Simulation summary

At the DFT-PBEsol level, polar Pca2₁ Hf0.5Zr0.5O2 containing La on 6.25% of cation sites together with compensating O-site vacancies on 1.56% of O sites ((111) film at -3% biaxial strain, one quasi-random Hf15Zr15La2O63 cell, uniform polarization reversal with oxygen crossing the cation planes, through Pbcm) (remark: the same calculation in r2SCAN+rVV10 missed its lab check; real films switch at far lower fields) shows an intrinsic coercive field from max. dE/dP along the path, forward switching of 13.9 MV/cm and an Ec (intrinsic, max. path slope, backward) of 14.0 MV/cm.
At the DFT-r2SCAN level, Nb- and N-doped o-Hf0.5Zr0.5O2 (Pca2₁), Nb on 12.5% of cation sites and N on 6.25% of anion sites (stress-free, one quasi-random Hf14Zr14Nb4O60N4 cell, uniform polarization reversal with oxygen crossing the cation planes, through Pbcm) (remark: the same calculation in r2SCAN+rVV10 missed its lab check; real films switch at far lower fields) shows an intrinsic coercive field from max. dE/dP along the path, forward switching of 15.2 MV/cm and an Ec (intrinsic, max. path slope, backward) of 15.1 MV/cm.
At the DFT (LDA) level, wurtzite AlN with Y on 33.3% of the cation sites (stress-free, one quasi-random Al32Y16N48 cell, uniform polarization reversal through the layered hexagonal structure) (remark: the same calculation in r2SCAN+rVV10 missed its lab check; real films switch at far lower fields) shows an intrinsic coercive field from max. dE/dP along the path, forward switching of 19.8 MV/cm and an Ec (intrinsic, max. path slope, backward) of 21.2 MV/cm.
At the DFT-PBEsol level, polar orthorhombic HfO2 (space group Pca2_1) with 12.5% of the cations replaced by Y and 12.5% by Ta (stress-free, one quasi-random Hf24Y4Ta4O64 cell, uniform polarization reversal through the tetragonal structure) (remark: the same calculation in r2SCAN+rVV10 missed its lab check; real films switch at far lower fields) shows an intrinsic coercive field from max. dE/dP along the path, forward switching of 12.7 MV/cm and an Ec (intrinsic, max. path slope, backward) of 14.6 MV/cm.
At the DFT-PBEsol level, wurtzite ZnO doped with 41.7% Mg on the cation sites (stress-free, one quasi-random Zn28Mg20O48 cell, uniform polarization reversal through the layered hexagonal structure) (remark: the same calculation in r2SCAN+rVV10 missed its lab check; real films switch at far lower fields) shows an intrinsic coercive field from max. dE/dP along the path, forward switching of 11.0 MV/cm and an Ec (intrinsic, max. path slope, backward) of 11.1 MV/cm.
According to DFT-r2SCAN, wurtzite GaN doped with 25% B on the cation sites (stress-free, one quasi-random Ga36B12N48 cell, uniform polarization reversal through the layered hexagonal structure) (remark: the same calculation in r2SCAN+rVV10 missed its lab check; real films switch at far lower fields) has an intrinsic coercive field from max. dE/dP along the path, forward switching of 28.5 MV/cm and an Ec (intrinsic, max. path slope, backward) of 30.6 MV/cm.
According to r2SCAN+rVV10, polar orthorhombic ZrO2 (space group Pca2_1) with 12.5% of the cations replaced by Gd and 12.5% by Ta (stress-free, one quasi-random Zr24Gd4Ta4O64 cell, uniform polarization reversal with oxygen crossing the cation planes, through Pbcm) (remark: this method missed its lab check; real films switch at far lower fields) has an intrinsic coercive field from max. dE/dP along the path, forward switching of 13.2 MV/cm and an Ec (intrinsic, max. path slope, backward) of 14.0 MV/cm.
At the DFT-r2SCAN level, 6.25% Ge-substituted polar orthorhombic ZrO2 (Pca21) with layer-by-layer dopant filling of adjacent cation planes normal to b (stress-free, Zr30Ge2O64 cell, uniform polarization reversal through the tetragonal structure) (remark: the same calculation in r2SCAN+rVV10 missed its lab check; real films switch at far lower fields) shows an intrinsic coercive field from max. dE/dP along the path, forward switching of 9.1 MV/cm and an Ec (intrinsic, max. path slope, backward) of 8.9 MV/cm.
At the r2SCAN+rVV10 level, wurtzite GaN doped with 25% Yb on the cation sites (stress-free, one quasi-random Ga36Yb12N48 cell, uniform polarization reversal through the layered hexagonal structure) (remark: this method missed its lab check; real films switch at far lower fields) shows an intrinsic coercive field from max. dE/dP along the path, forward switching of 27.5 MV/cm and an Ec (intrinsic, max. path slope, backward) of 26.1 MV/cm.
According to r2SCAN+rVV10, polar orthorhombic HfO2 (space group Pca2₁) ((001) film at -2% biaxial strain, uniform polarization reversal with the polar and spacer layers swapping roles) (remark: this method missed its lab check; real films switch at far lower fields) has an intrinsic coercive field from max. dE/dP along the path, forward switching of 21.4 MV/cm and an Ec (intrinsic, max. path slope, backward) of 21.0 MV/cm.
According to DFT-PBEsol, wurtzite AlN with Mg on 16.7% of the cation sites and Ta on 8.33% of the cation sites ((0001) film at -2% biaxial strain, one quasi-random Al36Mg8Ta4N48 cell, uniform polarization reversal through the layered hexagonal structure) (remark: the same calculation in r2SCAN+rVV10 missed its lab check; real films switch at far lower fields) has an intrinsic coercive field from max. dE/dP along the path, forward switching of 36.8 MV/cm and an Ec (intrinsic, max. path slope, backward) of 35.3 MV/cm.
At the DFT-r2SCAN level, ZrO2:Ce (Pca2₁, Ce on 6.25% of cation sites) ((111) film at +2% biaxial strain, one quasi-random Zr30Ce2O64 cell, uniform polarization reversal through the tetragonal structure) (remark: the same calculation in r2SCAN+rVV10 missed its lab check; the tetragonal structure is distorted; real films switch at far lower fields) shows an intrinsic coercive field from max. dE/dP along the path, forward switching of 6.4 MV/cm and an Ec (intrinsic, max. path slope, backward) of 6.0 MV/cm.